{"formula": "NbV2C2", "sg": "R-3m", "case": "interstitial Se", "xc": "r2SCAN", "interstitial selenium binding energy [eV]": -3.48, "volume occupied by a single inserted Se atom [Å3]": 17.7, "change in total magnetic moment of the cell on adding one Se atom [μB]": 0.00}
{"formula": "Zr7N8", "sg": "P-1", "case": "interstitial Se", "xc": "r2SCAN", "remark": "with the framework broken", "interstitial selenium binding energy [eV]": -2.98}
{"formula": "AlRuO4", "sg": "P21/c", "case": "interstitial Se", "xc": "r2SCAN", "remark": "with one Al atom pushed out of its site, may include the filling of a band, with the framework broken", "interstitial selenium binding energy [eV]": -1.09}
{"formula": "monoclinic Dy2O3", "sg": "C2/m", "case": "interstitial Se", "xc": "r2SCAN", "remark": "with the framework broken", "interstitial selenium binding energy [eV]": -3.07}
{"formula": "Y2Zr2N3", "sg": "C2/m, No. 12", "case": "selenium interstitial", "xc": "r2SCAN", "interstitial selenium binding energy [eV]": 1.09, "volume occupied by a single inserted Se atom [Å3]": 14.0, "change in total magnetic moment of the cell on adding one Se atom [μB]": 0.00}
{"formula": "MnCo10B3", "sg": "Fm-3m", "case": "interstitial Se", "xc": "r2SCAN", "interstitial selenium binding energy [eV]": -0.72, "volume occupied by a single inserted Se atom [Å3]": 8.5, "change in total magnetic moment of the cell on adding one Se atom [μB]": -1.5}
{"formula": "ScHf3N4", "sg": "Pm-3m, No. 221", "case": "selenium interstitial", "xc": "r2SCAN", "remark": "with one N atom pushed out of its site, with the framework broken", "interstitial selenium binding energy [eV]": -7.93}
{"formula": "SrGd2O4", "sg": "Pnma, No. 62", "case": "selenium interstitial", "xc": "r2SCAN", "interstitial selenium binding energy [eV]": -3.46, "volume occupied by a single inserted Se atom [Å3]": 36.6, "change in total magnetic moment of the cell on adding one Se atom [μB]": 0.00}
{"formula": "Ti4TaN4", "sg": "I4/m, No. 87", "case": "selenium interstitial", "xc": "r2SCAN", "interstitial selenium binding energy [eV]": -2.56, "volume occupied by a single inserted Se atom [Å3]": 15.2, "change in total magnetic moment of the cell on adding one Se atom [μB]": 0.00}
{"formula": "Hf4CO", "sg": "P21/c, No. 14", "case": "selenium interstitial", "xc": "r2SCAN", "interstitial selenium binding energy [eV]": -0.32, "volume occupied by a single inserted Se atom [Å3]": 17.9, "change in total magnetic moment of the cell on adding one Se atom [μB]": 0.00}
{"formula": "AlHf4N3", "sg": "P63/mmc, No. 194", "case": "selenium interstitial", "xc": "r2SCAN", "remark": "with the framework broken", "interstitial selenium binding energy [eV]": -1.52}
{"formula": "pyrite-type NiP2", "case": "selenium interstitial", "xc": "r2SCAN", "remark": "with the framework broken", "interstitial selenium binding energy [eV]": -3.61}